Simulation summary

crystal	symmetry	system	observed	functional	remark	result
TiSiC2	P3m1, No. 156	N at the C position (NC) (site 4 of 6), 1 out of 18	-	PBE	-	a 3.191 Å; unit-cell parameter c 16.00 Å; average bond length at the dopant site (4 nearest neighbors) 1.983 Å; change in cell volume per atom -0.450 %
AgAlCl4	C2/m, No. 12	-	-	rev-vdW-DF2	-	electron effective mass m* 0.38 m_e
Ta2VC3	P-3m1, No. 164	neutral vanadium-site vacancy (v_V), 24-atom supercell, elemental reference states	-	SevenNet-l3i5 (machine-learned potential)	-	defect formation energy 4.72 eV
Al2Pd3	I4/mmm	neutral Pd vacancy (14-fold site), 25-atom cell	-	PBEsol	-	density of states N(E) averaged over approximately EF ± 0.4 eV 0.339 states/eV per atom
MgZnSi2As4	I-4, No. 82	-	-	PBEsol	doubtful	ε(0) 13.7
ZrTiH2	Pmmm, No. 47	neutral Zr-site vacancy (VZr), 32-atom supercell, elemental reference states	-	r²SCAN+D3(BJ)	-	defect formation energy 2.77 eV
Li3In	I4/mmm, No. 139	(100) slab, 8.4 Å thick film	-	r²SCAN	doubtful: it includes the strain energy of another functional's geometry	surface energy γ 0.63 J m⁻²
CuPt-ordered InAlP2	R3m, No. 160	(11-20) slab, 6.0 Å thick film	Al0.5In0.5P (alloy, F-43m): smallest direct gap 2.61 eV (film, 6e+17 carriers per cm³, p-type cladding layer in laser structure, photoreflectance)	GLLB-SC	-	calculated band gap 1.51 eV
monoclinic Na2CO3	-	-	formation enthalpy -1127.4 kJ/mol (298 K)	PBEsol	-	formation enthalpy -1.78 eV/atom
NbSe2	R-3m, No. 166	-	-	r²SCAN+rVV10	-	density of states N(E) averaged over approximately EF ± 0.2 eV 0.557 states/eV per atom; average Fermi velocity 4.976 10⁵ m/s
portlandite (CaH2O2)	-	2D sheet, 2 ML	-	vdW-DF-cx	-	EA 0.81 eV
spinel Mg2GeO4	-	neutral Mg-site vacancy (VMg), 28-atom supercell, elemental reference states	-	r²SCAN	-	defect formation energy 9.46 eV
Mn2SeTe	Cm, No. 8	neutral Se-site vacancy (VSe), supercell of 32 atoms	-	PBE	-	total spin magnetic moment of the cell 0.000 μB; maximum local spin moment 4.212 μB
As4S4TeSe	Imm2, No. 44	-	-	r²SCAN+D3(BJ)	-	mean atomic volume 28.2 A^3/atom
TaNbAsP	Imm2, No. 44	Ge at the As position (GeAs), 1 out of 9	-	PET-MAD-S 1.6 (machine-learned potential)	-	substitution energy E_sub 0.73 eV
PbSiGe2	I-42d, No. 122	-	-	r²SCAN	-	mass per unit volume 6.125 g/cm3; mean distance to the closest neighbouring atom 2.492 Å; a 5.938 Å; unit-cell parameter c 11.71 Å; average bond length from Pb to its 4 closest atoms 2.720 Å
zinc-blende SiGe	F-43m	Bi substituting for Si, 1 in 16	Si0.5Ge0.5 (alloy, amorphous): optical gap 1.45 eV (film, hydrogenated a-Si,Ge:H, about 50 at.% Ge, glow discharge, Tauc plot)	LDA	-	calculated width of the largest electronic gap close to EF 0.428 eV; calculated HOMO-LUMO gap 0.000 eV
CoTi	Pm-3m, No. 221	-	-	RPBE	-	density of states N(E) averaged over approximately EF ± 0.2 eV 0.938 states/eV per atom; average Fermi velocity 3.479 10⁵ m/s
HfSSe	P-3m1, No. 164	2D sheet, 2 ML	-	PBE+D3(BJ)	-	calculated lowest direct bandgap 1.548 eV
PtNiGe2	Pmc21	(010) surface, 6.1 Å film	-	PBE	-	density of states N(E) averaged over approximately EF ± 0.2 eV 0.630 states/eV per atom
Nb2CS2	-	Sb at the S position (SbS) in a sheet, 25% Sb substitution	-	LDA	-	density of states N(E) averaged over approximately EF ± 0.4 eV 0.323 states/eV per atom
cubic K2PtBr6	-	(111) slab, 18.3 Å thick film	-	HSE06@PBE	-	EA 4.80 eV
HInO2	Pmn21, No. 31	(100) slab, 13.3 Å thick film	-	PBE+D4	doubtful: it includes the strain energy of another functional's geometry	surface energy γ 1.36 J m⁻²
MgSc2Ga2	P4/mbm, No. 127	(100) slab, 10.9 Å thick film	-	MACE-MPA-0 (machine-learned potential)	-	surface energy γ 1.44 J m⁻²
4H-Ag	P63/mmc	Cd substituting for Ag (site 2 of 2), 1 in 36	-	PBEsol	-	density of states N(E) averaged over approximately EF ± 0.4 eV 0.271 states/eV per atom
Ti2VPt	Fm-3m, No. 225	neutral Pt-site vacancy (v_Pt), supercell of 32 atoms	-	PBEsol	-	density of states N(E) averaged over approximately EF ± 0.4 eV 1.030 states/eV per atom; spin polarisation of the electronic states near the Fermi level -37.37 %; total spin magnetic moment of the cell 9.839 μB; maximum local spin moment 1.522 μB
B20 MnGe	-	(001) slab, 7.0 Å thick film	-	PBEsol	-	surface energy γ 1.64 J m⁻²
B3 MgSe	-	In at the Mg position (InMg), 1 out of 27	-	PET-OMat-S (machine-learned potential)	-	substitution energy E_sub 1.93 eV
Cr4FeRu3N2	I4/mmm	-	-	r²SCAN+rVV10	-	calculated band gap 0.00 eV
LiMg2Pt	R-3m, No. 166	at a (111) biaxial strain of +2%	-	r²SCAN+rVV10	-	density of states N(E) averaged over approximately EF ± 0.4 eV 0.338 states/eV per atom
InGa4As5	R3m, No. 160	(11-20) slab, 8.1 Å thick film	-	LDA	-	EA 4.05 eV
PtPdSi2	Pmn21	(100) surface, 5.3 Å film	-	PET-MAD-S 1.6 (machine-learned potential)	-	surface energy γ 1.51 J m⁻²